Simulation summary

When an O atom (bonded to 1 In and 3 Zn; 2.67 Å from the defect) at interstitial H (charge +1; as a hydroxyl; nearest metals Zn at 2.5 Å, In at 2.5 Å, Ga at 2.6 Å, Zn at 2.7 Å and Zn at 3.0 Å) in non-crystalline In–Ga–Zn oxide with [In]:[Ga]:[Zn] = 5:1:6 is calculated with r²SCAN (remark: such values missed their lab check; a learned potential made the glass; includes a lasting rearrangement of the glass; the sign means little, as η is near 1), the ¹⁷O quadrupole coupling C_Q (eQV_zz/h) is 2.25 MHz and the quadrupole asymmetry parameter η is 0.94.
We ran HSE06 on r2SCAN geometries on an O atom (bonded to 1 In, 1 Ga and 1 Zn; 3.58 Å from the defect) at an O vacancy (charge +2; the missing O was bonded to 3 In; nearest metals In at 2.5 Å, In at 2.5 Å, In at 2.5 Å, In at 3.3 Å and Zn at 3.4 Å) in non-crystalline In–Ga–Zn oxide with [In]:[Ga]:[Zn] = 2:1:2 (remark: such values missed their lab check; a learned potential made the glass; includes a lasting rearrangement of the glass) and found that its ¹⁷O quadrupole coupling C_Q (eQV_zz/h) is -2.90 MHz.
When an O atom (bonded to 3 In and 1 Ga at 2.01 to 2.35 Å) in amorphous InGaZnO4 (cooled at 3 K/ps) (defect-free, quenched sample 5) is calculated with HSE06 on r2SCAN geometries (remark: such values missed their lab check; a learned potential made the glass), the ¹⁷O quadrupole coupling C_Q (eQV_zz/h) is -2.32 MHz.
We ran r²SCAN on an O atom (bonded to 2 Ga and 2 Zn at 1.89 to 2.16 Å) in non-crystalline In–Ga–Zn oxide with [In]:[Ga]:[Zn] = 1:3:2 (defect-free, quenched sample 2) (remark: such values missed their lab check; a learned potential made the glass) and found that its ¹⁷O quadrupole coupling C_Q (eQV_zz/h) is 3.87 MHz and its quadrupole asymmetry parameter η is 0.70.
When an O atom (bonded to 4 In at 2.13 to 2.35 Å) (the lower in coupling of 2 such) in amorphous form of In2O3 (defect-free, quenched sample 1) is calculated with r2SCAN with semicore states (remark: such values missed their lab check; a learned potential made the glass), the ¹⁷O quadrupole coupling C_Q (eQV_zz/h) is -2.09 MHz.
When an O atom (bonded to 3 Ga at 1.84 to 1.96 Å) in a-Ga-Zn-O (cation ratio Ga:Zn = 5:1) (defect-free, quenched sample 1) is calculated with LAK on r2SCAN geometries (remark: such values missed their lab check; a learned potential made the glass), the ¹⁷O quadrupole coupling C_Q (eQV_zz/h) is 5.35 MHz.
We ran r²SCAN on an O atom (bonded to 4 In; 2.71 Å from the defect) at interstitial H (charge +1; as a hydroxyl; nearest metals Zn at 2.2 Å, In at 2.6 Å, In at 2.7 Å, In at 2.8 Å and In at 2.9 Å) in non-crystalline In–Ga–Zn oxide with [In]:[Ga]:[Zn] = 10:1:1 (remark: such values missed their lab check; a learned potential made the glass) and found that its ¹⁷O quadrupole coupling C_Q (eQV_zz/h) is -1.97 MHz and its quadrupole asymmetry parameter η is 0.64.
When an O atom (bonded to 4 Zn; 3.72 Å from the defect) at interstitial H (charge -1; as a hydroxyl; nearest metals Zn at 2.4 Å, Zn at 2.4 Å, In at 2.6 Å, Zn at 2.7 Å and Zn at 2.7 Å) in non-crystalline In–Ga–Zn oxide with [In]:[Ga]:[Zn] = 1:3:6 is calculated with HSE06 on r2SCAN geometries (remark: such values missed their lab check; a learned potential made the glass; metals trap two of the electrons, and in HSE06 such forms are almost never as stable as charge +1), the ¹⁷O quadrupole coupling C_Q (eQV_zz/h) is 2.90 MHz.
When an O atom (bonded to 1 Ga and 2 Zn at 1.80 to 1.93 Å) in a-Ga-Zn-O (cation ratio Ga:Zn = 1:2) (defect-free, quenched sample 1) is calculated with r2SCAN with semicore states (remark: such values missed their lab check; a learned potential made the glass), the ¹⁷O quadrupole coupling C_Q (eQV_zz/h) is 5.17 MHz.
When an O atom (bonded to 2 In, 1 Ga and 1 Zn; 3.95 Å from the defect) at interstitial H (charge -1; as a hydroxyl; nearest metals In at 2.6 Å, In at 2.6 Å, In at 2.7 Å, Ga at 2.8 Å and In at 2.8 Å) in non-crystalline In–Ga–Zn oxide with [In]:[Ga]:[Zn] = 2:2:1 is calculated with LAK on r2SCAN geometries (remark: such values missed their lab check; a learned potential made the glass; it may ionize in a larger cell; metals trap two of the electrons, and in HSE06 such forms are almost never as stable as charge +1), the ¹⁷O quadrupole coupling C_Q (eQV_zz/h) is -1.44 MHz.
When an O atom (neighbours In at 2.13 Å (which has 4 O), In at 2.25 Å (5 O), In at 2.27 Å (5 O), In at 2.39 Å (6 O), In at 2.63 Å (4 O); 3.08 Å from the defect) at an O vacancy holding one H (charge -1; as H on metal; the missing O was bonded to 2 In and 1 Zn; nearest metals In at 2.0 Å, Zn at 2.3 Å, In at 2.5 Å, Ga at 2.8 Å and Ga at 3.4 Å) in amorphous In-Ga-Zn oxide (In:Ga:Zn = 3:2:1) is calculated with r²SCAN (remark: such values missed their lab check; a learned potential made the glass; it may ionize in a larger cell; metals trap two of the electrons, and in HSE06 such forms are almost never as stable as charge +1; the sign means little, as η is near 1), the ¹⁷O quadrupole coupling C_Q (eQV_zz/h) is -2.95 MHz and the quadrupole asymmetry parameter η is 0.93.
We ran LAK on r2SCAN geometries on an O atom (bonded to 2 In and 1 Ga; 3.39 Å from the defect) at interstitial H (charge -1; as H on metal; nearest metals Ga at 1.6 Å, Ga at 2.5 Å, In at 2.7 Å, Ga at 2.9 Å and Ga at 3.4 Å) in non-crystalline In–Ga–Zn oxide with [In]:[Ga]:[Zn] = 1:4:1 (remark: such values missed their lab check; a learned potential made the glass; usually not the lowest form at this charge) and found that its ¹⁷O quadrupole coupling C_Q (eQV_zz/h) is 4.89 MHz.
We ran HSE06 on r2SCAN geometries on an O atom (bonded to 3 Ga; 3.97 Å from the defect) at interstitial H (charge +1; as a hydroxyl; nearest metals Ga at 2.5 Å, Ga at 2.6 Å, Ga at 2.6 Å, Ga at 3.2 Å and Ga at 3.3 Å) in amorphous form of Ga2O3 (remark: such values missed their lab check; a learned potential made the glass) and found that its ¹⁷O quadrupole coupling C_Q (eQV_zz/h) is 6.18 MHz.
When an O atom (bonded to 2 In, 1 Ga and 1 Zn at 1.85 to 2.37 Å) in non-crystalline In–Ga–Zn oxide with [In]:[Ga]:[Zn] = 3:1:2 (defect-free, quenched sample 5) is calculated with r²SCAN (remark: such values missed their lab check; a learned potential made the glass), the ¹⁷O quadrupole coupling C_Q (eQV_zz/h) is -3.46 MHz and the quadrupole asymmetry parameter η is 0.51.
When an O atom (bonded to 2 In and 1 Zn; 3.72 Å from the defect) at an O vacancy holding two H (charge 0; as two H on metals; the missing O was bonded to 3 In; nearest metals In at 1.9 Å, In at 2.2 Å, In at 2.3 Å, Zn at 2.9 Å and Zn at 3.2 Å) in non-crystalline In–Ga–Zn oxide with [In]:[Ga]:[Zn] = 4:2:3 is calculated with r²SCAN (remark: such values missed their lab check; a learned potential made the glass), the ¹⁷O quadrupole coupling C_Q (eQV_zz/h) is 4.80 MHz and the quadrupole asymmetry parameter η is 0.59.
When an O atom (bonded to 1 In and 3 Zn; 3.04 Å from the defect) at an O vacancy (charge 0; the missing O was bonded to 2 In, 1 Ga and 1 Zn; nearest metals Ga at 1.8 Å, In at 2.1 Å, In at 2.1 Å, Zn at 2.5 Å and Ga at 3.5 Å) in non-crystalline In–Ga–Zn oxide with [In]:[Ga]:[Zn] = 5:1:3 is calculated with r²SCAN (remark: such values missed their lab check; a learned potential made the glass), the ¹⁷O quadrupole coupling C_Q (eQV_zz/h) is -1.74 MHz and the quadrupole asymmetry parameter η is 0.88.
When an O atom (bonded to 2 In and 1 Ga at 1.85 to 2.23 Å) in a-In-Ga-O (cation ratio In:Ga = 1:1) (defect-free, quenched sample 3) is calculated with r²SCAN (remark: such values missed their lab check; a learned potential made the glass), the ¹⁷O quadrupole coupling C_Q (eQV_zz/h) is -4.38 MHz and the quadrupole asymmetry parameter η is 0.78.
When an O atom (bonded to 2 In and 1 Ga; 3.91 Å from the defect) at an O vacancy holding two H (charge +2; as one H on metal and a hydroxyl; the missing O was bonded to 4 In; nearest metals In at 2.1 Å, In at 2.2 Å, In at 2.3 Å, In at 2.7 Å and In at 3.6 Å) in non-crystalline In–Ga–Zn oxide with [In]:[Ga]:[Zn] = 4:1:1 is calculated with HSE06 on r2SCAN geometries (remark: such values missed their lab check; a learned potential made the glass; includes a lasting rearrangement of the glass), the ¹⁷O quadrupole coupling C_Q (eQV_zz/h) is 3.96 MHz.
We ran r²SCAN on an O atom (bonded to 1 In and 3 Zn; 3.87 Å from the defect) at an O vacancy holding one H (charge +1; as H on metal; the missing O was bonded to 3 In and 1 Zn; nearest metals Zn at 2.0 Å, In at 2.1 Å, In at 2.2 Å, In at 2.7 Å and Zn at 2.8 Å) in a-In-Zn-O (cation ratio In:Zn = 1:3) (remark: such values missed their lab check; a learned potential made the glass) and found that its ¹⁷O quadrupole coupling C_Q (eQV_zz/h) is -2.96 MHz and its quadrupole asymmetry parameter η is 0.69.
We ran LAK on r2SCAN geometries on an O atom (bonded to 2 In and 2 Zn; 3.03 Å from the defect) at an O vacancy (charge +2; the missing O was bonded to 1 In, 1 Ga and 2 Zn; nearest metals Zn at 1.8 Å, In at 2.3 Å, Zn at 2.5 Å, Zn at 3.0 Å and Ga at 3.1 Å) in non-crystalline In–Ga–Zn oxide with [In]:[Ga]:[Zn] = 1:1:2 (remark: such values missed their lab check; a learned potential made the glass; includes a lasting rearrangement of the glass; the sign means little, as η is near 1) and found that its ¹⁷O quadrupole coupling C_Q (eQV_zz/h) is -2.26 MHz.
When an O atom (bonded to 1 In and 2 Ga; 2.91 Å from the defect) at an O vacancy (charge +2; the missing O was bonded to 1 In and 2 Ga; nearest metals Ga at 2.1 Å, In at 2.3 Å, Ga at 2.8 Å, In at 3.4 Å and Ga at 3.4 Å) in a-In-Ga-O (cation ratio In:Ga = 3:1) is calculated with r²SCAN (remark: such values missed their lab check; a learned potential made the glass; includes a lasting rearrangement of the glass; the sign means little, as η is near 1), the ¹⁷O quadrupole coupling C_Q (eQV_zz/h) is -4.74 MHz and the quadrupole asymmetry parameter η is 0.93.
We ran r²SCAN on an O atom (bonded to 2 In and 1 Ga; 3.67 Å from the defect) at interstitial H (charge +1; as a hydroxyl; nearest metals In at 2.3 Å, Zn at 2.5 Å, In at 2.6 Å, Zn at 3.0 Å and In at 3.1 Å) in non-crystalline In–Ga–Zn oxide with [In]:[Ga]:[Zn] = 2:1:3 (remark: such values missed their lab check; a learned potential made the glass) and found that its ¹⁷O quadrupole coupling C_Q (eQV_zz/h) is 5.43 MHz and its quadrupole asymmetry parameter η is 0.49.
When an O atom (bonded to 2 In and 2 Zn; 2.67 Å from the defect) at an O vacancy (charge 0; the missing O was bonded to 2 In and 1 Zn; nearest metals In at 1.7 Å, Zn at 1.8 Å, In at 1.9 Å, In at 3.3 Å and Zn at 3.3 Å) in non-crystalline In–Ga–Zn oxide with [In]:[Ga]:[Zn] = 3:1:1 is calculated with HSE06 on r2SCAN geometries (remark: such values missed their lab check; a learned potential made the glass; it may ionize in a larger cell; includes a lasting rearrangement of the glass), the ¹⁷O quadrupole coupling C_Q (eQV_zz/h) is -2.66 MHz.
We ran LAK on r2SCAN geometries on an O atom (bonded to 1 In and 2 Zn; 3.60 Å from the defect) at interstitial H (charge -1; as H on metal; nearest metals Zn at 1.6 Å, In at 2.1 Å, Zn at 2.6 Å, Zn at 3.2 Å and Zn at 3.2 Å) in a-In-Zn-O (cation ratio In:Zn = 1:5) (remark: such values missed their lab check; a learned potential made the glass; usually not the lowest form at this charge; the sign means little, as η is near 1) and found that its ¹⁷O quadrupole coupling C_Q (eQV_zz/h) is 3.39 MHz.
When an O atom (bonded to 1 In and 2 Ga; 3.56 Å from the defect) at an O vacancy (charge 0; the missing O was bonded to 3 In and 1 Ga; nearest metals In at 1.5 Å, In at 1.9 Å, Ga at 2.4 Å, In at 2.8 Å and Zn at 3.2 Å) in amorphous In-Ga-Zn oxide (In:Ga:Zn = 2:1:1) is calculated with LAK on r2SCAN geometries (remark: such values missed their lab check; a learned potential made the glass; includes a lasting rearrangement of the glass), the ¹⁷O quadrupole coupling C_Q (eQV_zz/h) is 3.45 MHz.
When an O atom (bonded to 1 In and 2 Ga at 1.85 to 2.09 Å) in a-In-Ga-O (cation ratio In:Ga = 1:2) (defect-free, quenched sample 2) is calculated with r²SCAN (remark: such values missed their lab check; a learned potential made the glass), the ¹⁷O quadrupole coupling C_Q (eQV_zz/h) is 5.91 MHz and the quadrupole asymmetry parameter η is 0.60.
When an O atom (bonded to 2 Ga and 1 Zn; 3.67 Å from the defect) at interstitial H (charge +1; as a hydroxyl; nearest metals Ga at 2.4 Å, Zn at 2.5 Å, Ga at 2.7 Å, Ga at 2.8 Å and Zn at 2.8 Å) in a-Ga-Zn-O (cation ratio Ga:Zn = 2:1) is calculated with r²SCAN (remark: such values missed their lab check; a learned potential made the glass; the sign means little, as η is near 1), the ¹⁷O quadrupole coupling C_Q (eQV_zz/h) is 5.42 MHz and the quadrupole asymmetry parameter η is 0.98.